{"formula": "transition state for diffusion of O into the Si-terminated C54-TiSi2(111) surface", "case": "axes a < b < c, the most weakly bound atom of an adsorbed layer of 4.4 O atoms/nm² (3 per cell), with the others left on the surface, between its most stable site up to 2.15 Å deep and that 2.15 to 4.3 Å deep", "xc": "rev-vdW-DF2", "remark": "the clean surface is partly reconstructed", "Δr_max of the host atoms (due to all O in the cell) [Å]": 1.09, "energy cost of the host-lattice distortion caused by all O atoms in the cell together [eV]": 2.55}
{"formula": "gaseous GeCl3(OAc)", "case": "name: (acetato)trichlorogermane", "xc": "r2SCAN-D4//ωB97X-D3(BJ)", "remark": "not checked against measurements", "vertical ionization energy [eV]": 10.28, "adiabatic ionization energy [eV]": 9.72, "electron affinity at the fixed neutral geometry [eV]": 0.40, "adiabatic electron affinity [eV]": 1.99, "vertical electron detachment energy of the anion [eV]": 3.57}
{"formula": "gas-phase reaction ZrCl4(NH3) → ZrCl4 + NH3", "xc": "ωB97M-V//PBE0-D3(BJ)", "remark": "not checked against measurements", "bond-breaking enthalpy at 298 K [kJ mol⁻¹]": 93.8, "ΔG (298 K, 1 bar) [kJ mol⁻¹]": 54, "ΔG (500 K, 1 bar) [kJ mol⁻¹]": 27, "ΔG (700 K, 1 bar) [kJ mol⁻¹]": 1}
{"formula": "gas-phase proton-transfer reaction SiF4 + HCOOH → SiF3OCHO + HF", "xc": "transition-state theory with Eckart tunneling on PW6B95-D3(BJ)//ωB97X-D3(BJ)", "remark": "the same calculation in ωB97M-V missed its lab check on rates", "log10(k∞/cm³ molecule⁻¹ s⁻¹) at 100 °C": -21.3, "log10(k∞/cm³ molecule⁻¹ s⁻¹) at 200 °C": -19.8, "log10(k∞/cm³ molecule⁻¹ s⁻¹) at 300 °C": -18.8, "log10(k∞/cm³ molecule⁻¹ s⁻¹) at 400 °C": -18.1}
{"formula": "gas-phase dissociative electron attachment e⁻ + CH3C≡CH → CH2C≡CH⁻ + H", "case": "parent molecule: propyne", "xc": "PBE0-D3(BJ)//ωB97X-D3(BJ)", "remark": "not checked against measurements", "0 K thermochemical threshold energy [eV]": 2.83}
{"formula": "bare monoclinic HfO2(001)", "case": "etch step *HfCl2 + HCl(g) → *HfCl2-Cl + H (on 1 O) (HCl splitting its H-Cl bond; once the site has reacted with 2 HCl), 1.06 nm² cell", "xc": "r2SCAN+rVV10", "remark": "the surface is metastable, as it has a lower form", "length of the Hf–Cl bond formed in the reaction, in the product geometry [Å]": 2.50}
{"formula": "F-covered Si(100)-p(2×1) with all dimers doubly occupied (one F per dimer Si)", "case": "Al atom (in AlCl2; bonded to 2 Cl, and to 2 F of the surface) of reacted AlCl3 (split into AlCl2F (with F from the slab, on F) and Cl (on Si)), 0.85 nm⁻² coverage", "xc": "r2SCAN ΔSCF on r2SCAN+rVV10 geometries", "remark": "not checked against measurements; other products may be lower", "Al 2p3/2 CLS relative to Al coordinated to 3 Cl in an isolated AlCl3 molecule [eV]": -1.20, "initial-state Al 2p3/2 chemical shift referenced to Al bonded to 3 Cl atoms in the free AlCl3 molecule [eV]": 0.14, "final-state contribution to the Al 2p3/2 core-level shift relative to Al bonded to 3 Cl in gas-phase AlCl3 [eV]": -1.34}
{"formula": "one Cr atom on free-standing monolayer 1T-PtSe2 with one Pt vacancy", "xc": "r2SCAN+rVV10", "remark": "this method missed its lab check; may not be converged; the atom pulls one of the sheet's from its place; a much deeper state that heals the lattice may be missing", "binding energy at the global-minimum site with respect to the free atom, positive if bound [eV]": 7.40, "relative energy of the deepest site (zero: Cr atom in its bulk) [eV]": -3.65, "most favourable site energy, adatom on the perfect sheet taken as zero [eV]": -5.72}
{"formula": "H3PO4-induced splitting of InCl2(H2O)-PH2 (InP model cluster) at its In–P bond under aqueous conditions", "case": "3 additional explicit waters, etchant concentration 1 mol/L, via initial coordination of the entering group to the metal", "xc": "ωB97M-V/SMD//B3LYP-D4", "remark": "this method missed its lab check; includes the metal's uptake of water; the metal may hold too few waters", "free energy of the pre-reaction complex with respect to the isolated reactants at 25 °C [kJ mol⁻¹]": 17.4, "Gibbs energy of activation Δ‡G for TS1 measured from the isolated reactants (formation of the In-O bond, 25 °C) [kJ mol⁻¹]": 31.0, "G_rel of the 1st intermediate (intact bond, new metal-bound group other than H2O, T = 25 °C, referenced to separated reactants) [kJ mol⁻¹]": -4.2, "TS2 free energy vs. free reactants (2 H transfers, 25 °C) [kJ mol⁻¹]": 55.7, "free energy of intermediate 2, with the bond unbroken and a new non-aqua ligand on the metal centre, relative to the isolated reactants at 25 °C [kJ mol⁻¹]": -12.8, "TS3 free energy vs. free reactants (In-P bond rupture, 25 °C) [kJ mol⁻¹]": 10.2}
{"formula": "CO on a fluorinated β-Ga2O3(010) slab with 2.9 terminal and 8.7 bridging F per square nanometre", "case": "associative (non-dissociative) adsorption at 0.73 nm⁻²", "xc": "rev-vdW-DF2//r2SCAN+rVV10", "remark": "not checked against measurements; the surface is metastable, as it has a lower form", "adsorption energy, negative when adsorption is favourable [eV]": -0.70}
{"formula": "zincblende AlAs", "case": "W(Al) center, charge state +1, 2 unpaired electrons, free-carrier scattering neglected", "xc": "PBEsol (partly with r2SCAN force constants) + T-matrix and Boltzmann transport", "remark": "the same calculation in r2SCAN missed its lab check on dopants that give free carriers; the defect's scattering is probably a little low; leaves out scattering by the defect's spin or reorientation", "kL (300 K, defect conc. 1e17 cm⁻³) [W/m·K]": 70.1, "lattice thermal conductivity (LTC) with 1 × 10^18 defects/cm^3 at T = 300 K [W/m·K]": 66.7, "lattice thermal conductivity κl (300 K, 1e19 defects/cm³) [W/m·K]": 51.2, "lattice contribution to the thermal conductivity at 300 K with 1 × 10²⁰ defects per cm³ [W/m·K]": 24.5, "lattice thermal conductivity κL (300 K, 1e21 defects/cm³) [W/m·K]": 8.15}
{"formula": "ion-pair dissociation channel e⁻ + CF2ClCF2Cl → CF2Cl⁻ + CF2Cl⁺ + e⁻ (gas phase)", "case": "parent molecule: 1,2-dichlorotetrafluoroethane", "xc": "r2SCAN-D4//ωB97X-D3(BJ)", "remark": "not checked against measurements", "0 K thermochemical threshold energy [eV]": 10.09}
{"formula": "CuAu-type In0.5Ga0.5As", "case": "(H(i) + H(i)) complex, chemically ordered alloy, most stable configuration at every charge state", "xc": "HSE06", "remark": "not checked against measurements", "formation energy change ΔE_form of the defect in charge state 0 for a -1.5% hydrostatic change in cell volume [meV]": 36, "formation energy change ΔE_form of the defect in charge state 0 for a +1.5% hydrostatic change in cell volume [meV]": -35, "ΔE_form (-2% biaxial strain, (001) plane, q = 0) [meV]": 47, "ΔE_form (+2% biaxial strain, (001) plane, q = 0) [meV]": -41, "change in formation energy at -1% strain under uniaxial stress along [100] of the tetragonal cell, charge state 0 [meV]": 11, "change in formation energy at +1% strain under uniaxial stress along [100] of the tetragonal cell, charge state 0 [meV]": -11}
{"formula": "orthorhombic Pca2₁ ZrO2", "case": "(111)-oriented film, -1% biaxial strain", "xc": "r2SCAN+rVV10", "ECN of Zr": 6.8, "mean bond distance of Zr to its bonded neighbours [Å]": 2.140, "ECN of O": 3.4, "mean bond distance of O to its bonded neighbours [Å]": 2.139}
{"formula": "single gas-phase pair of neutral Mn and Ga atoms", "case": "ΔE = E_pair − ΣE_atom, lowest electronic state identified", "xc": "scalar-relativistic r2SCAN", "remark": "not checked against measurements", "pair potential V(r) at r = 2 Å [eV]": -0.077, "pair potential V(r) at r = 2.2 Å [eV]": -0.647}
{"formula": "precursor complex in the gas-phase ligand metathesis of MoO2F2 with AlCl3 giving MoO2ClF and AlCl2F", "case": "singlet state", "xc": "PW6B95-D3(BJ)//ωB97X-D3(BJ)", "remark": "not checked against measurements", "relative enthalpy at 298 K (vs. separated reactants) [kJ mol⁻¹]": -102.9}
{"formula": "Mo(110)/RhSi(001) (bcc/B20) heterostructure", "case": "from bottom to top, interface supercell of 6:2 surface cells, strain no more than 2.5%, close-packed rows 13° off those of the crystal before", "xc": "r2SCAN", "remark": "an idealized interface", "interfacial layer separation between the bottom Mo and the top RhSi [Å]": 2.45, "closest Mo–Si contact across the lower Mo/upper RhSi interface [Å]": 2.55, "closest Mo–Rh contact across the lower Mo/upper RhSi interface [Å]": 2.62}
{"formula": "Ga adatom on a free-standing 1H-MoS2 monolayer with two neighbouring V_S2 column vacancies, top and bottom S missing in each", "case": "adatom binding site, substrate supercell of 77 atoms", "xc": "r2SCAN+rVV10", "E_HOMO vs. vacuum level on the side with the atom [eV]": -5.58, "E_LUMO vs. vacuum level on the side with the atom [eV]": -4.97}
{"formula": "fluorinated α-Al2O3(0001) with 15.3 F/nm²", "case": "reaction Al* + 3 F* → Al vacancy + AlF3(g) at a top Al atom (originally bonded to 3 O and 3 F), in-plane supercell area: 1.37 nm2", "xc": "HSE06-D3(BJ)//r2SCAN+rVV10", "remark": "not checked against measurements", "etch product desorption energy [eV]": 4.60}
{"formula": "α-quartz SiO2(0001) with 9.7 geminal silanols per nm²", "case": "surface Si atom (bonded to 3 O, and to O of the adsorbate; 0.6 Å below the adsorbate-free surface's top heavy atom) beside adsorbed atomic O, coverage 0.70 per nm²", "xc": "r2SCAN on r2SCAN+rVV10 geometries", "remark": "at best metastable, as a reacted form is lower; a bond of the surface opens", "ground-state Bader charge of Si [e]": 3.21, "Bader charge of Si with the core hole (hole charge included) [e]": 3.44}
{"formula": "conversion of adsorbed CH3OH and adsorbed oxygen into adsorbed CH3O and adsorbed OH on Ru(10-15)", "xc": "rev-vdW-DF2", "remark": "not checked against measurements", "energy change of the surface reaction, each species adsorbed on its own [eV]": -0.43}
{"formula": "the gas-phase dissociation Pd(CO)4⁻ (in loosely held pieces) → Pd(CO)3⁻ + CO", "xc": "ωB97M-V//ωB97X-D3(BJ)", "remark": "not checked against measurements", "fragmentation energy at 0 K [eV]": 0.08}
{"formula": "Lu-doped wurtzite Al0.67Sc0.33N with Lu on 2.08% of cation sites", "case": "fully relaxed, one Al31Sc16LuN48 SQS, uniform switching through the layered hexagonal (P6_3/mmc) structure", "xc": "r2SCAN+rVV10", "mean anion displacement relative to the cations [Å]": 1.043, "effective charge of an anion over its travel [e]": -3.02}
{"formula": "gas-phase reaction SbH2(NEtMe) → SbH2(NHMe) + C2H4", "xc": "r2SCAN-D4//PBE0-D3(BJ)", "remark": "not checked against measurements", "Δ‡H at 298 K (one step) [kJ mol⁻¹]": 240.7}
{"formula": "rock-salt AlN doped with 8.33 at.% In (cation basis)", "case": "σ = 0, single SQS configuration, Al44In4N48", "xc": "r2SCAN+rVV10", "remark": "this method missed its lab check", "total energy relative to the wurtzite structure [meV per formula unit]": 396.5}
{"formula": "splitting of surface-bound MoNCl2 into surface-bound MoCl2 and one nitrogen adatom on the (001) face of beta-Mo2N terminated by molybdenum and nitrogen", "xc": "RPBE//rev-vdW-DF2", "remark": "this method puts whole depositions too far uphill", "energy change of the surface reaction, each species adsorbed on its own [eV]": 0.11}
{"formula": "a-Ga-Zn-O (cation ratio Ga:Zn = 1:1)", "case": "Ga atom (neighbours O at 1.84, 1.92, 1.98 and 2.12 Å; nearest metal Zn at 2.67 Å; 1.59 Å from the defect) at an O vacancy (charge +1; the missing O was bonded to 1 Ga and 2 Zn; nearest metals Ga at 1.6 Å, Zn at 1.6 Å, Zn at 2.5 Å, Ga at 3.3 Å and Ga at 3.3 Å)", "xc": "r2SCAN", "remark": "not checked against measurements; a learned potential made the glass; this method's Ga and In couplings were 30 to 70% too small in two measured radicals; the isotropic part lacks core polarization; this form is never the stable one in HSE06", "a_iso for ⁶⁹Ga [MHz]": 1264, "⁶⁹Ga principal hyperfine coupling (smallest in magnitude) [MHz]": 1217, "principal ⁶⁹Ga hyperfine coupling constant of intermediate magnitude [MHz]": 1219, "principal ⁶⁹Ga HFCC (largest in magnitude) [MHz]": 1356}
{"formula": "(001)-oriented polar orthorhombic Hf0.5Zr0.5O2 film (space group Pca2_1) between two short-circuited IrAl(110) electrodes", "case": "8 cation planes thick, ordered alloy, CsCl-type IrAl strained to fit the film, abrupt single-domain model, polarization counted from cubic fluorite, polarized from bottom to top, with one O vacancy in the outermost layer at the top interface, one per 79 Å², neutral cell, planes counted from the interface that the polarization points away from", "xc": "r2SCAN+rVV10", "remark": "not checked against measurements", "LDOS at EF (cation plane 7) [per eV per cation]": 0.0043, "LDOS at EF (cation plane 8) [per eV per cation]": 0.061}
{"formula": "gaseous AlMe2(NH3)", "case": "name: amminedimethylaluminium", "xc": "ωB97M-V//ωB97X-D3(BJ)", "cation relaxation energy (E_relaxed − E_neutral geometry) [eV]": -1.00, "energy of the relaxed anion relative to the anion at the neutral geometry [eV]": -0.13}
{"formula": "Mo (110), bare", "case": "inhibitor layer of pyridine (bound by pyridine → C5H4N* + ½ H2), 1.54 nm² periodic slab model", "xc": "optB88-vdW//r2SCAN+rVV10", "remark": "r2SCAN+rVV10 missed its lab check on layers' densities and losses", "ΔE_rxn per added molecule, 0 → 0.7 nm⁻² [eV]": -2.10, "ΔE_rxn per added molecule, 0.7 → 1.3 nm⁻² [eV]": -1.80, "ΔE_rxn per added molecule, 1.3 → 2 nm⁻² [eV]": -1.74, "ΔE_rxn per added molecule, 2 → 2.6 nm⁻² [eV]": -1.85, "ΔE_rxn per added molecule, 2.6 → 3.3 nm⁻² [eV]": -2.01, "ΔE_rxn per added molecule, 3.3 → 3.9 nm⁻² [eV]": -1.78}
{"formula": "tetragonal (P42/nmc) Hf0.75Zr0.25O2 with uncompensated vacancies on 4.69% of the O sites", "case": "stress-free, one quasi-random Hf24Zr8O61 cell", "xc": "HSE06", "remark": "not checked against measurements", "shortest pseudocubic lattice parameter [Å]": 5.052, "second-longest pseudocubic lattice parameter [Å]": 5.058, "longest pseudocubic lattice constant [Å]": 5.173}
{"formula": "the second transition state in the aqueous cleavage of the Ga-Sb bond of Ga(OH)2(H2O)-SbH2 (a cluster model of GaSb) by acid hydrolysis with H3O⁺", "case": "3 further explicit waters, etchant at 1 mol/L, hydrolysis; at this point: Ga-O forms and Ga-Sb breaks", "xc": "ωB97M-V/SMD//B3LYP-D4", "Wiberg bond index (WBI) for the Ga-Sb bond to the departing group": 0.75, "IAO atomic charge at the Ga centre [e]": 1.12, "IAO charge q(Sb) of the leaving atom [e]": 0.71, "Wiberg bond order (WBO) of the forming gallium–oxygen bond": 0.11}